r²SCAN ΔSCF on r²SCAN+rVV10 geometries run on amorphous SiO2 with 4.1 OH per nm², C atom (in a molecule with no bond to the surface; bonded to H and 2 C; one of 3 alike) of intact adsorbed pyridine, coverage 0.69 per nm² (remark: its lab check passed, but had no case like this; one small patch, and a learned potential made the glass; the surface is metastable, as it has a lower form) finished: E_B(C 1s) (adsorbate-free surface E_vac = 0, calibrated to one experimental line) = 290.56 eV